Computed values

When the reaction Si-CH3 + HCl → Si-Cl + CH4 of one molecule with one Si-CH3 bond in non-crystalline SiCN hydrogenated to 39 at.% H (cell formula Si<sub>36</sub>N<sub>22</sub>C<sub>28</sub>H<sub>54</sub>) (at one 1.87 Å bond picked as typical, with the attacked Si bonded to 1 H and 3 C, and the leaving C to 3 H and 1 Si at angles of 105°, 113° and 114° to the bond, in the product) is calculated with r2SCAN+rVV10 (remark: the glass is a bond-switching model), the atoms-in-molecules (AIM) charge on the Si undergoing attack is 2.76 e and the net Bader charge on the reacting molecule's Cl is -0.78 e.